Si: silicon with 2 B and 1 N added, and 2 Si removed, in charge state −1, structure 2b5979; PBEsol; energy from the start -2.01 eV
Al2O3: α-Al2O3 with 1 C and 2 H added, structure a99193; PBEsol; energy from the start -6.24 eV
HfO2: polar orthorhombic HfO2 with 1 O and 2 Ti added, and 2 Hf removed, in charge state −2, structure 2317b7; PBEsol; energy from the start -0.38 eV
InAs: InAs with 4 As added, in charge state +1, structure 089711; PBEsol; energy from the start -0.71 eV